DFT results

Task: estimate the r²SCAN+rVV10//rev-vdW-DF2 result for the reaction CH2CHCC* → CHCHCC* + H* on Si/Ti-terminated C54-TiSi2(131) (axes a < b < c) (remark: not checked against measurements).
Answer: reaction energy at infinite separation of the adsorbed species 0.26 eV

Q: What does PBEsol on HSE06 geometries give for the scandium–arsenic complex (Sc_Si–As_Si) in 4H-SiC (4H polytype, charge +1, spin 1/2, on the hexagonal site of Si and the quasi-cubic site of Si, about Cs symmetry, nucleus: C with 4 Si at 1.90 to 1.94 Å and 1 Sc at 2.89 Å, 3.18 Å from the atom with the most spin)?
A: The isotropic HFCC for ¹³C is 2.00 MHz, the dipolar ¹³C hyperfine coupling constant T (A∥ = a_iso + 2T) is 3.69 MHz and the Voronoi atomic spin population ρ is 0.033 electrons.

Task: estimate the DD-r²SCAN result for the vacancy–tungsten complex (V_O–W_Hf) in monoclinic HfO₂ (O site, CN = 4 (Hf), d_avg = 2.20 Å, M = 2 μB (q = +2), 1 μB (q = +1), metastable at q = +2) (remark: the host also self-traps holes; such barriers missed their lab check, and real ones can be far lower).
Answer: classical hole trapping barrier from configuration-coordinate potential energy curves, defect charge +1 before capture 1.73 eV and non-radiative hole-capture barrier by Marcus theory, starting from charge state +1 1.38 eV

Q: What does rev-vdW-DF2 give for SiH3Cl adsorbed on Si-terminated tetragonal WSi2(112) precovered with 6.4 Br per nm² (1.24 nm² cell) (remark: the surface itself rearranges; the layer has a lower arrangement that the search missed)?
A: The longest silicon-hydrogen bond length in the adsorbate is 1.49 Å and the length of the Si–Cl bond in the adsorbed state is 2.08 Å.

Task: estimate the DD-RSH-CAM result for Ag on B's site in cubic BAs (F-43m).
Answer: free-to-bound emission linewidth at room temperature (electron capture in charge state 0) 0.21 eV

Task: estimate the RPBE//rev-vdW-DF2 result for the reaction N2O* → NO* + N* on Ir(111) precovered with 2.9 CH2CHCH2 per nm² (1.03 nm² cell) (remark: the barrier may be far too high, as the path may not begin at the reactant's lowest pose).
Answer: Ea of the reverse step, with the products adsorbed apart as the reference 1.92 eV, ETS relative to the gas-phase reactant 1.14 eV and difference in gas-referenced transition-state energy between the covered and clean surfaces (covered − clean) 0.55 eV

Q: What does HSE06 give for gallium-site osmium in zinc-blende GaAs (charge 0, spin 1/2, about C3v symmetry, nucleus: Os with 4 As at 2.38 to 2.40 Å, part of the defect and with the most spin) (remark: transition-metal guests' couplings missed their lab check; sensitive to the k-mesh; much of the isotropic part may be the PAW potential's error; the PAW potential made test molecules' isotropic parts too large; the orbital term is left out, and may be large; the isotropic part lacks core polarization; in a test radical the isotropic part was over 25% off the all-electron value)?
A: The ¹⁸⁹Os A-tensor principal component of least magnitude is 75.6 MHz, the ¹⁸⁹Os A-tensor principal component (middle by magnitude) is -181 MHz and the largest-magnitude principal value of the ¹⁸⁹Os hyperfine tensor is -181 MHz.

Task: estimate the r²SCAN result for a Zn atom (bonded to 4 O; 3.00 Å from the defect) at interstitial H (charge -1; as a hydroxyl; nearest metals Zn at 2.5 Å, Zn at 2.6 Å, Ga at 2.6 Å, Zn at 2.7 Å and Zn at 3.0 Å) in amorphous InGaZnO_x (In/Ga/Zn molar ratio 5/1/6) (remark: such values missed their lab check; a learned potential made the glass; it may ionize in a larger cell; metals trap two of the electrons, and in HSE06 such forms are almost never as stable as charge +1; includes a lasting rearrangement of the glass).
Answer: zinc-67 quadrupolar coupling C_Q 21.1 MHz and quadrupolar asymmetry parameter ηQ 0.20

Task: estimate the DD-r²SCAN result for the tin–beryllium complex (Sn_Ga–Be_Ga) in hexagonal GaN (most stable configuration of each charge state) (remark: not checked against measurements).
Answer: lowest eigenvalue of the elastic dipole tensor in charge state 0 (positive for lattice expansion) -1.5 eV, median of the three elastic dipole tensor eigenvalues for the defect with charge 0 (positive when the crystal tends to expand) -1.1 eV and largest principal value of the elastic dipole tensor in charge state 0 (positive for lattice expansion) -0.5 eV

Q: What does r²SCAN+rVV10 give for the reaction S(g) → S(surface) on tungsten (110) surface, bare before adsorption, with 1.2 × 10¹⁴ S atoms/cm² adsorbed (periodic surface cell, 0.85 nm² in area) (remark: this method missed its lab check)?
A: The mean energy of reaction for building up this coverage from zero is -6.52 eV.

Q: What does r²SCAN+rVV10 give for a freestanding (1̄11)-oriented monoclinic Hf₀.₅Zr₀.₅O₂ (P21/c) thin film with a thickness of 6 cation layers (alternating Hf and Zr planes, bare slab, 2 Sc replacing Hf plus 1 O vacancy per 44 Å² in-plane cell, dopants one cation layer below the surface) (remark: not checked against measurements; includes a move of the O vacancy to the surface)?
A: The average bond-vector distortion on doping, cation layer 1 counted from the dopant side is 0.82 Å, the average bond-vector distortion on doping, cation layer 2 counted from the dopant side is 0.34 Å, the average bond-vector distortion on doping, cation layer 3 counted from the dopant side is 0.16 Å, the average bond-vector distortion on doping, cation layer 4 counted from the dopant side is 0.08 Å, the average bond-vector distortion on doping, cation layer 5 counted from the dopant side is 0.04 Å and the average bond-vector distortion on doping, cation layer 6 counted from the dopant side is 0.03 Å.

Q: What does r²SCAN+rVV10 give for a gain peak (mostly the C-H stretch of CH bonded to two C and N) in the infrared difference spectrum (after less before, reacting groups only, field normal to the surface, 20 cm-1 line width) of the step SiH3(NiPr2) → SiH3* + NiPr2* on bare Ru(0001) surface (computational cell 1.0 nm² in area) (remark: not checked against measurements; the product may have lower forms)?
A: The height-matched single-line IR intensity gained per simulation cell is 39 km/mol.

Q: What does PBEsol on HSE06 geometries give for boron on the nitrogen site in zinc-blende BN (charge +3, spin 1/2, about C1 symmetry, nucleus: B with 4 N at 1.53 to 1.61 Å, 2.32 Å from the atom with the most spin) (remark: this charge is never the stable one)?
A: The ¹¹B isotropic HFCC is 13.8 MHz, the dipolar hyperfine coupling T of ¹¹B (A∥ = a_iso + 2T) is 1.39 MHz, the CQ(¹¹B) is 1.09 MHz and the Voronoi atomic spin population ρ is 0.011 electrons.

Task: estimate the LAK on r²SCAN geometries result for an In atom (neighbours O at 2.06, 2.09, 2.11, 2.17 and 2.19 Å; nearest metal Ga at 3.17 Å; 4.07 Å from the defect) at an O vacancy with one H 4.0 Å away (charge 0; as H on metal; the missing O was bonded to 2 In and 2 Zn; the metals nearest to the vacant site are Ga at 1.8 Å, In at 2.0 Å, Zn at 2.1 Å, Zn at 2.8 Å and Zn at 3.3 Å) in amorphous InGaZnO_x (In/Ga/Zn molar ratio 1/1/2) (remark: a learned potential made the glass; this form is never the stable one in HSE06).
Answer: integrated s spin density within the atom's PAW sphere 0.002 electrons, p component of the local spin magnetization in the PAW sphere 0.001 electrons and d-orbital spin population in the atom's PAW sphere 0.000 electrons

Task: estimate the harmonic transition-state theory on r²SCAN+rVV10//rev-vdW-DF2 result for the reaction RhCl(CO)* → RhCl* + CO* on Si-terminated MnP-type RhSi(011) (axes b < a < c) precovered with 15.2 Si per nm² (1.58 nm² cell) (remark: the same calculation in rev-vdW-DF2 missed its lab check on clean surfaces' barriers; the surface itself rearranges; the barrier may be too high, as the path starts above the reactants' lowest state).
Answer: log₁₀(k_−1/s⁻¹), reverse step, per site with θ = 1 for each reacting adsorbate, T = 300 °C 8.3

Q: What does r²SCAN molecular dynamics give for the recoil ejection of F from the surface of F-modified Mo(100) (15.2 F nm⁻² added to the bare surface) (momentum imparted along the outward normal to the topmost atom, F, held to the surface by 2 F-Mo bonds, 0.79 nm² surface cell at 0 K) (remark: this method missed its lab check on differences between elements' cohesive energies; from the kinematics of one elastic head-on hit from behind, so not a sputtering threshold)?
A: The lowest helium ion kinetic energy that can impart the threshold recoil is 8.38 eV, the lowest neon ion kinetic energy that can impart the threshold recoil is 4.82 eV, the lowest argon ion kinetic energy that can impart the threshold recoil is 5.51 eV, the lowest krypton ion kinetic energy that can impart the threshold recoil is 7.99 eV, the lowest xenon ion kinetic energy that can impart the threshold recoil is 10.9 eV and the min. e-beam energy for threshold recoil is 40.1 keV.

Q: What does HSE06 ΔSCF on r²SCAN geometries give for a Zn atom (neighbours O at 1.90, 1.98, 1.99 and 2.04 Å; nearest metal Zn at 2.82 Å; 2.39 Å from the defect) at an O vacancy (charge +2; the missing O was bonded to 2 In and 1 Zn; nearest metals Zn at 2.4 Å, Zn at 2.6 Å, In at 2.7 Å, In at 3.0 Å and In at 3.1 Å) in amorphous InGaZnO_x (In/Ga/Zn molar ratio 2/1/3) (remark: not checked against measurements; a learned potential made the glass; without the cell's charged background, about 0.2 eV higher per unit of positive charge)?
A: The zinc 2p core-level binding energy minus its mean value in the film without defects is 0.76 eV.

Q: What does PW6B95-D3(BJ)//ωB97X-D3(BJ) give for the gas-phase reaction Hf(CH3)2Cp2 + SiCl(OSiH3)3 → Hf(CH3)2CpCl + Si(OSiH3)3(cyclo[CHCHCHCHCH]) (second reactant: a molecular model of a chloride; surface modeled: silica) (remark: not checked against measurements)?
A: The singlet TS enthalpy at 298 K with respect to the isolated reactants (step 1 of 2) is 140.2 kJ mol⁻¹.

Task: estimate the r²SCAN result for the 19 O atoms (those within 4 Å of the defect) at an O vacancy holding two H (charge 0; as two H on metals; the missing O was bonded to 3 Ga and 1 Zn; nearest metals Ga at 1.7 Å, Ga at 2.0 Å, Ga at 2.4 Å, Zn at 2.7 Å and Ga at 3.5 Å) in amorphous InGaZnO_x (In/Ga/Zn molar ratio 1/4/1) (remark: not checked against measurements; a learned potential made the glass).
Answer: initial-state ⟨EB(defect) − EB(no defect)⟩ for the O 1s level of the same atoms 0.01 eV

Q: What does PW6B95-D3(BJ)//ωB97X-D3(BJ) give for the gas-phase ligand exchange NbCp(CO)4 + AlCl3 → NbCl(CO)4 + AlCpCl2 (remark: not checked against measurements)?
A: The enthalpy of reaction at 298 K is 150.6 kJ mol⁻¹.

Task: estimate the LDA result for tetragonal (P42/nmc) HfO2 with V on 12.5% of the cation sites and N on 6.25% of the anion sites (stress-free, one quasi-random Hf28V4O60N4 cell) (remark: the same calculation in r2SCAN+rVV10 missed its lab check; the tetragonal cell is distorted, and is tetragonal only on average).
Answer: orientationally averaged static dielectric constant, clamped cell 31.7, lowest principal clamped static permittivity ε^S 20.0, intermediate principal value of the clamped static dielectric tensor 35.5 and largest principal static εr at constant strain 39.7

Q: What does HISS give for the hydrogen–vacancy complex (Hᵢ–V_O) in alpha-quartz SiO₂ (net magnetization 0 μB (q = +1), 1 μB (q = 0)) (remark: one charge is never the lowest (negative U); one vibration describes it poorly; such values missed their lab check)?
A: The Huang–Rhys factor S for relaxation in charge state +1 from the geometry of charge state 0 is 86, the accepting-mode phonon energy ħΩ for charge state +1, along the +1/0 configuration coordinate is 33 meV, the accepting-mode phonon energy ħΩ for charge state 0, along the +1/0 configuration coordinate is 18 meV and the PL FWHM (0 K, hole capture, initial charge 0) is 0.55 eV.

Q: What does r²SCAN give for RuAl(110)/α-quartz SiO₂(0001) CSL heterointerface (O-terminated SiO₂) with interstitial B (area per solute 1.26 nm², supercell with 10:6 surface cells, rotation angle 0°, in-plane strains in SiO₂ of 1.1% and -1%) (remark: this method missed its lab check; an idealized interface, with no sites tried inside the SiO2; the partner has distorted; the fracture surfaces are metastable; a lower, rearranged form isn't counted; may not be fully relaxed; the host has moments that may be an artifact; the interface was relaxed in a higher electronic state; on the faces it's nearly two separate defects; the conductor would break within itself first; the bare oxygen-rich face may have a lower form)?
A: The Rice-Wang change in cleavage work per impurity atom (negative when embrittling), impurity left on the RuAl side of the cleaved interface is -0.56 eV and the segregation-induced change in W_sep per unit area (solute staying on the RuAl fracture surface) is -0.07 J m⁻².

Q: What does r²SCAN on r²SCAN+rVV10 geometries give for the adsorbed product of the step Si-H* + MnCp2 → Si-Mn(C5H5)* + CpH on Si(100)-(2×1):H with H–Si–Si–H dimers (at a coverage of 0.85/nm²) (remark: the product may have lower forms)?
A: The adsorbate-induced vacuum level shift relative to the adsorbate-free surface is -0.52 eV.